YAu2Si2 (space group I4/mmm, tetragonal) by GGA-PBEsol -> net spin moment 0.00 μB per atom
Cu3Hg2Ga3Te8 (space group P-4, tetragonal) by r2SCAN+rVV10 -> net spin moment 0.00 μB per atom
Sr4SiAs4 (space group P-43n), (110) surface by r2SCAN+rVV10 -> specific surface energy 1.12 J m-2
Ba2Sn3O8 (space group C2/m) by r²SCAN -> mean atomic volume 16.2 Å³ per atom
stannite Cu2HgSnSe4 by r2SCAN+rVV10 -> mass density 6.51 g/cm³, formation energy with respect to competing phases 6 meV atom⁻¹, cohesive energy 3.23 eV/atom [experiment: density 6.514 g/cm³ (tetragonal, calculated from X-ray lattice parameters)]
chalcopyrite CuBSe2 (space group I-42d), Cd on B's site by the study of a defect (r2SCAN, against HSE06's band edges) -> ΔHf of the defect at EF = E_VBM + Eg/2 in its most favorable growth limit 0.76 eV
TiW3 (space group Fm-3m, cubic) by GGA-PBEsol -> shear modulus of elasticity 92 GPa, Young's modulus E 248 GPa
Zn8Ga15WO32 (space group R-3m, rhombohedral) by r2SCANh -> computed energy gap 0.95 eV
Ti7VN8 (space group Fm-3m, cubic) by r2SCAN+rVV10 -> shear modulus of elasticity 205 GPa, Young's modulus E 500 GPa
(110) Ca2Ga3 surface (space group Fdd2, orthorhombic) by r²SCAN -> specific surface energy 0.86 J m-2
Ca4Al6CrO16 (space group I-4, tetragonal) by HSE -> net spin moment 0.00 μB per atom
Zr4N3 (space group C2/m, monoclinic), Ni interstitial defect (Ni(i)) by r²SCAN -> E_bind (single Ni interstitial) -1.27 eV, relaxation volume Ω_rel of an interstitial nickel atom 11.1 Å³, net cell magnetic moment change ΔM for one added Ni atom 0.00 Bohr magnetons
SrBi2O4 (space group C2/m, monoclinic) by r2SCAN+rVV10 -> mass density 7.59 g/cm³, formation energy with respect to competing phases -23 meV atom⁻¹, cohesive energy 4.51 eV/atom [experiment: density 7.392 g/cm³ (from XRD lattice parameters)]
Bi2Ge2O7 (space group C2/m, monoclinic) by r²SCAN -> splitting between the lowest and next conduction bands at the conduction band minimum 1.95 eV, minimum energy spacing between the highest and second-highest valence bands near the band edge 1.06 eV, hole effective mass in the lightest direction 0.89 m_e, effective hole mass mh* along the direction of largest mass 5.29 m_e, magnitude of the exchange splitting of the valence band edge 0.00 eV, separation ΔE between the top valence band and the next lower band at the hole band edge 1.28 eV
ErVO4 (space group I41/amd) by r²SCAN -> ion-clamped dielectric constant (r²SCAN) 4.01
(111) CaLaGa3OS6 surface (space group P21, monoclinic) by r²SCAN -> specific surface energy 0.68 J m-2
MoGa15Ge4Sb8Te4 (space group P1, triclinic) by r2SCAN+rVV10 -> net spin moment 0.00 μB per atom
wurtzite InAs (space group P63mc), interstitial H by r2SCAN+rVV10, against HSE06's band edges -> formation energy of H_i⁺ at the VBM 1.28 eV
(310) Tb3Cu2Ge4 surface (space group C2/m, monoclinic) by r²SCAN -> specific surface energy 1.14 J m-2
Ti2ON2 (space group P1, triclinic) by r²SCAN -> net spin moment 0.00 μB per atom
(010) SiTe surface (space group Cmc21, orthorhombic) by r2SCAN+rVV10 -> CBM depth below vacuum (semi-local functional) 3.75 eV, ionisation energy I at the semilocal level 4.54 eV
(110) Ti2PdCu2 surface (space group Immm, orthorhombic) by the study of adsorption in HSE06+D4 (starting from r2SCAN's structures) -> energy of adsorption of hydrogen from D4-corrected HSE06 -0.99 eV, ΔE_ads(CO) at the HSE06-D4 level -2.309 eV, HSE06+D4 adsorption energy difference ΔE_H* − ΔE_CO* 1.32 eV
Ba3In4O9 (space group R32, rhombohedral) by the Wannier-Mott model (on r2SCAN's masses and permittivity) (remark: by the Wannier-Mott model) -> computed binding energy of the exciton associated with the optical gap 0.17 eV
Cu2BeSiS4 (space group I-4, tetragonal) by r2SCAN+rVV10 -> mean atomic volume 16.4 Å³ per atom